Computed values

Aluminum-site chromium (Cr(Al)) in luzonite Ga0.75Al0.25As (atomically ordered alloy) was studied in DD-RSH-CAM (remark: this method missed its lab check on levels), where its zero phonon line (electron capture at charge 0) equals 1.37 eV, its relaxation energy (electron capture at charge 0) equals 0.17 eV, its mean phonon energy (electron capture at charge 0) equals 23 meV, its lower bound on the Huang Rhys factor (electron capture at charge 0) equals 7.4, its classical barrier to nonradiative capture (electron capture at charge 0) equals 2.08 eV and its emission peak if radiative (electron capture at charge 0) equals 1.20 eV.
Within DD-RSH-CAM, silicon-site tantalum (Ta(Si)) in Si2CN4 (Aea2) (remark: this method missed its lab check on levels) is found to have a zero phonon line (hole capture at charge 0) of 4.04 eV, a relaxation energy (hole capture at charge 0) of 0.98 eV, a mean phonon energy (hole capture at charge 0) of 111 meV, a classical barrier to nonradiative capture (hole capture at charge 0) of 2.38 eV, an emission peak if radiative (hole capture at charge 0) of 3.06 eV and an emission width at 300 K (hole capture at charge 0) of 0.79 eV.
Within DD-RSH-CAM, a palladium interstitial (Pd(i)) in zincblende ZnSe (F-43m) (remark: a lower state may be missing; this method missed its lab check on levels) is found to have a zero phonon line (electron capture at charge +1) of 1.78 eV, a relaxation energy (electron capture at charge +1) of 0.45 eV, a mean phonon energy (electron capture at charge +1) of 20 meV, a classical barrier to nonradiative capture (electron capture at charge +1) of 0.99 eV, an emission peak if radiative (electron capture at charge +1) of 1.33 eV and an emission width at 300 K (electron capture at charge +1) of 0.37 eV.
Within DD-RSH-CAM, aluminum-site lead (Pb(Al)) in ordered In0.5Al0.5P (P-4m2) (remark: this method missed its lab check on levels) is found to have a zero phonon line (hole capture at charge 0) of 1.56 eV, a relaxation energy (hole capture at charge 0) of 0.28 eV, a mean phonon energy (hole capture at charge 0) of 35 meV, a lower bound on the Huang Rhys factor (hole capture at charge 0) of 7.9, a classical barrier to nonradiative capture (hole capture at charge 0) of 1.49 eV and an emission peak if radiative (hole capture at charge 0) of 1.28 eV.